PET-OMAD-S (machine-learned potential) run on intermetallic NbVMo2 (space group F-43m) finished: arithmetic mean of the Voigt and Reuss shear moduli = 58.53 GPa, VRH-averaged elastic modulus E = 160.6 GPa, C11 = 330.7 GPa, C12 = 147.2 GPa, C44 = 42.97 GPa, Poisson's ratio (Hill) = 0.372
PET-OMat-S (machine-learned potential) run on intermetallic NiPt2Pd (space group P4/mmm) finished: arithmetic mean of the Voigt and Reuss shear moduli = 68.23 GPa, VRH-averaged elastic modulus E = 184.5 GPa, C11 = 325.2 GPa, C12 = 141.1 GPa, C13 = 174.7 GPa, C33 = 249.0 GPa
HSE run on ordered HgAs1.25P0.75 (space group P1) finished: arithmetic mean of the Voigt and Reuss shear moduli = 28.71 GPa, VRH-averaged elastic modulus E = 73.25 GPa, highest phonon frequency at q = 0 for the cell used in the calculation = 379.8 cm⁻¹, mixing energy relative to HgP2 and HgAs2 in the Pna21 structure = 23.69 meV per atom, Poisson's ratio (Hill) = 0.276, aggregate compressional wave velocity VP = 3.693 km s⁻¹
optB88-vdW run on GeBi2S2Te2 (space group R3m) finished: arithmetic mean of the Voigt and Reuss shear moduli = 20.81 GPa, VRH-averaged elastic modulus E = 51.83 GPa, C11 = 81.12 GPa, C12 = 23.54 GPa, C13 = 21.89 GPa, C33 = 34.89 GPa
GGA-PBEsol run on KTlBr2 (space group P4/mmm) finished: arithmetic mean of the Voigt and Reuss shear moduli = 7.72 GPa, VRH-averaged elastic modulus E = 20.31 GPa, highest phonon frequency at q = 0 for the cell used in the calculation = 118.8 cm⁻¹, mixing energy relative to KBr and TlBr in the Fm-3m structure = -6.725 meV per atom, Poisson's ratio (Hill) = 0.316, aggregate compressional wave velocity VP = 2.456 km s⁻¹
PET-OMat-S+D3(BJ) (machine-learned potential) run on KHg2InSe4 (space group I222) finished: arithmetic mean of the Voigt and Reuss shear moduli = 8.34 GPa, VRH-averaged elastic modulus E = 22.11 GPa, Poisson's ratio (Hill) = 0.326, aggregate compressional wave velocity VP = 2.321 km s⁻¹, isotropic aggregate VS = 1.180 km s⁻¹, Debye temperature from elastic constants = 126.4 K
GGA-PBEsol run on TiZn2 (space group P-62m) finished: arithmetic mean of the Voigt and Reuss shear moduli = 70.03 GPa, VRH-averaged elastic modulus E = 175.9 GPa, C11 = 209.6 GPa, C12 = 61.40 GPa, C13 = 96.94 GPa, C33 = 152.3 GPa
MACE-MPA-0 (machine-learned potential) run on TaZrCGe (space group P-6m2) finished: arithmetic mean of the Voigt and Reuss shear moduli = 88.45 GPa, VRH-averaged elastic modulus E = 229.8 GPa, C11 = 304.3 GPa, C12 = 132.2 GPa, C13 = 147.1 GPa, C33 = 256.3 GPa
PET-OMat-S (machine-learned potential) run on intermetallic VNi2Al2Ga (space group I4/mmm) finished: arithmetic mean of the Voigt and Reuss shear moduli = 65.91 GPa, VRH-averaged elastic modulus E = 172.7 GPa, highest phonon frequency at q = 0 for the cell used in the calculation = 369.5 cm⁻¹, mixing energy relative to VNi2Al3 and VNi2Ga3 in the P4/mmm structure = -18.26 meV per atom, Poisson's ratio (Hill) = 0.310, aggregate compressional wave velocity VP = 6.157 km s⁻¹
EAM (force field) run on intermetallic W7Cu (space group C2/m) finished: arithmetic mean of the Voigt and Reuss shear moduli = 138.4 GPa, VRH-averaged elastic modulus E = 352.6 GPa, Poisson's ratio (Hill) = 0.274, aggregate compressional wave velocity VP = 4.980 km s⁻¹, isotropic aggregate VS = 2.779 km s⁻¹, Debye temperature from elastic constants = 368.4 K
GGA-PBEsol run on AlB2P2Sb (space group P3m1) finished: arithmetic mean of the Voigt and Reuss shear moduli = 74.02 GPa, VRH-averaged elastic modulus E = 180.5 GPa, C11 = 206.7 GPa, C12 = 52.38 GPa, C13 = 47.56 GPa
PET-OMAD-S (machine-learned potential) run on RbMgTeI (space group P3m1) finished: arithmetic mean of the Voigt and Reuss shear moduli = 6.99 GPa, VRH-averaged elastic modulus E = 18.80 GPa, C11 = 31.93 GPa, C12 = 12.56 GPa, C13 = 14.12 GPa, C33 = 38.27 GPa